DFT results

[r²SCAN+rVV10] Cs₃AgZnGaSb₃ in P-6: bulk modulus B0 = 28 GPa
[Boltzmann transport with scattering in proportion to the density of states (r²SCAN's bands fitted to HSE06's, with spin-orbit coupling)] pyrite-type magnesium ditelluride in Pa-3, temperature: 600, bands: hse06, doping: 21: S (n-type, 10²¹ cm⁻³, 600 K, 1/τ ∝ DOS) = -18 μV K⁻¹, thermoelectric power for 10²¹ holes/cm³ at 600 K assuming a relaxation time inversely proportional to the density of states = 65 μV K⁻¹